| crystal | system | theory | remark | result |
|---|---|---|---|---|
| ligand-exchange pathway from CrO2Cl2 + Al(CH3)3 to CrO2(CH3)Cl + Al(CH3)2Cl in the gas phase | - | ωB97M-V//ωB97X-D3(BJ) | not checked against measurements; a species has a lower, rearranged form | H(products) − H(reactants) at 298 K -99.0 kJ mol⁻¹; ΔG_r at 1 bar and 100 °C -102.7 kJ mol⁻¹; ΔG_r at 1 bar and 200 °C -104.1 kJ mol⁻¹; ΔG_r at 1 bar and 300 °C -105.5 kJ mol⁻¹; ΔG_r at 1 bar and 400 °C -106.9 kJ mol⁻¹ |
| the gas-phase reaction CoCp(chd) + NH3 → Co(NH2)(chd) + CpH | chd: 1,3-cyclohexadiene | ωB97M-V//PBE0-D3(BJ) | not checked against measurements; unsure, as CCSD(T) disagrees; a ground state's spin is unsure | molar enthalpy of reaction, Δ_rH_m, at 298 K 166.7 kJ mol⁻¹; ΔG (298 K, 1 bar) 148 kJ mol⁻¹; ΔG (500 K, 1 bar) 134 kJ mol⁻¹; ΔG (700 K, 1 bar) 120 kJ mol⁻¹ |
| gas-phase reaction ZnBr2 → ZnBr + Br | - | rev-vdW-DF2//PBE0-D3(BJ) | - | 298 K enthalpy of reaction 355.6 kJ mol⁻¹ |
| the gas-phase reaction CH3CH(CH3)NCHCH3 → CH3CHCH3 + CH3CHN | - | CCSD(T)//PBE0-D3(BJ) | not checked against measurements | 298 K enthalpy of reaction 314.2 kJ mol⁻¹ |
| ScCl3 + HI → ScCl2I + HCl (gas-phase protonolysis) | - | PW6B95-D3(BJ)//ωB97X-D3(BJ) | the same calculation in ωB97M-V missed its lab check on transition metals' reaction enthalpies | H(products) − H(reactants) at 298 K 10.2 kJ mol⁻¹ |
| gas-phase reaction Al(CH3CH(CH2)CH3)3 → Al(CH3CH(CH2)CH3)2 + CH3CH(CH2)CH3 | - | ωB97M(2)//PBE0-D3(BJ) | not checked against measurements | 298 K enthalpy of reaction 337.7 kJ mol⁻¹ |
| gas-phase reaction HfCpCl3 + SiH3NHSiH3 → Hf(N(SiH3)2)Cl3 + CpH | second reactant: a molecular model of an imide bridge; surface modeled: silicon nitride | PW6B95-D3(BJ)//ωB97X-D3(BJ) | not checked against measurements | H(products) − H(reactants) at 298 K 78.1 kJ mol⁻¹ |
| the gas-phase ligand exchange TaF5 + Al(C2H5)3 → Ta(C2H5)F4 + Al(C2H5)2F | - | PW6B95-D3(BJ)//ωB97X-D3(BJ) | not checked against measurements | H(products) − H(reactants) at 298 K -46.9 kJ mol⁻¹ |
| gas-phase reaction HfF3 → HfF2 + F | - | RPBE//PBE0-D3(BJ) | not checked against measurements | 298 K enthalpy of reaction 639.9 kJ mol⁻¹ |
| gas-phase reaction TiMe4 + H2S → TiMe3(SH) + CH4 | - | CCSD(T)//PBE0-D3(BJ) | not checked against measurements | molar enthalpy of reaction, Δ_rH_m, at 298 K -136.8 kJ mol⁻¹ |
| gas-phase reaction CH3N(CH3)CH2CHNCH3 → HN(CH3)2 + CH3NCCH2 | - | r²SCAN-D4//PBE0-D3(BJ) | not checked against measurements | 298 K enthalpy of reaction 86.0 kJ mol⁻¹ |
| gas-phase reaction BiH2(nPr) → BiH3 + propene | - | CCSD(T)//PBE0-D3(BJ) | not checked against measurements | molar enthalpy of reaction, Δ_rH_m, at 298 K 90.0 kJ mol⁻¹ |
| gas-phase reaction SiH3OCH(CH2N(CH3)2)(CH3) → SiH3OC(CH2)(CH3) + HN(CH3)2 | - | ωB97M(2)//PBE0-D3(BJ) | not checked against measurements | 298 K enthalpy of reaction 71.9 kJ mol⁻¹ |
| gas-phase protolysis RhCp(CO)2 + HCOOH → Rh(HCOO)(CO)2 + CpH | - | CCSD(T)//ωB97X-D3(BJ) | the same calculation in ωB97M-V missed its lab check on transition metals' reaction enthalpies | H(products) − H(reactants) at 298 K 73.4 kJ mol⁻¹ |
| the gas-phase reaction Al(OEt)3 → Al(OH)(OEt)2 + C2H4 | - | PBE0-D3(BJ) | not checked against measurements | molar enthalpy of reaction, Δ_rH_m, at 298 K 64.0 kJ mol⁻¹; ΔrS(298 K, 1 bar) 167 J/(mol K) |
| the gas-phase silylation WOF4 + Si2H6 → WO(SiH3)F3 + SiH3F | - | PW6B95-D3(BJ)//ωB97X-D3(BJ) | not checked against measurements | H(products) − H(reactants) at 298 K -0.5 kJ mol⁻¹ |
| gas-phase reaction AlI3 + H2S → AlI2(SH) + HI | - | ωB97M(2)//PBE0-D3(BJ) | not checked against measurements | molar enthalpy of reaction, Δ_rH_m, at 298 K 33.8 kJ mol⁻¹ |
| the gas-phase reaction Al(CH3CH(CH3)O)Cl2 → Al(CH3CHO)Cl2 + CH3 | - | CCSD(T)//PBE0-D3(BJ) | not checked against measurements | 298 K enthalpy of reaction 367.4 kJ mol⁻¹ |
| the gas-phase reaction TeH(NHtBu) → TeH(NH2) + Me2C=CH2 | - | CCSD(T)//PBE0-D3(BJ) | not checked against measurements | molar enthalpy of reaction, Δ_rH_m, at 298 K 72.9 kJ mol⁻¹ |
| gas-phase oxidative addition IrCp(CO) + NH3 → IrH(NH2)Cp(CO) | - | r²SCAN-D4//ωB97X-D3(BJ) | the same calculation in ωB97M-V missed its lab check on transition metals' reaction enthalpies; strong spin-orbit coupling is left out | H(products) − H(reactants) at 298 K -133.8 kJ mol⁻¹ |
| gas-phase reaction HCl + Si(OSiH3)3 → H + SiCl(OSiH3)3 | second reactant: a molecular model of an E′ centre, which is a threefold Si with an unpaired electron; surface modeled: silica | CCSD(T)//ωB97X-D3(BJ) | not checked against measurements | H(products) − H(reactants) at 298 K -68.6 kJ mol⁻¹ |
| gas-phase reaction C6H5NH2 + Si(O)(OSiH3)2 → Si(OH)(OSiH3)2(NHC6H5) | second reactant: a molecular model of a silanone, which is an Si=O; surface modeled: silica | ωB97M-V//ωB97X-D3(BJ) | not checked against measurements | H(products) − H(reactants) at 298 K -263.2 kJ mol⁻¹; ΔG_r at 1 bar and 100 °C -196.0 kJ mol⁻¹; ΔG_r at 1 bar and 200 °C -177.6 kJ mol⁻¹; ΔG_r at 1 bar and 300 °C -159.4 kJ mol⁻¹; ΔG_r at 1 bar and 400 °C -141.3 kJ mol⁻¹ |
| gas-phase reaction Al(N(CH3)2)2(dmap) → Al(CH3N(CH3)CH2CH(CH2)O)(N(CH3)2) + HN(CH3)2 | dmap: 1-dimethylamino-2-propoxide | PBE0-D3(BJ) | not checked against measurements | 298 K enthalpy of reaction 201.7 kJ mol⁻¹; entropy change of the reaction at 298 K and 1 bar 173 J/(mol K) |
| the gas-phase reaction CdMe2 + NH3 → CdMe(NH2) + CH4 | - | PBE0-D3(BJ) | not checked against measurements | molar enthalpy of reaction, Δ_rH_m, at 298 K -17.7 kJ mol⁻¹; ΔrS(298 K, 1 bar) 13 J/(mol K) |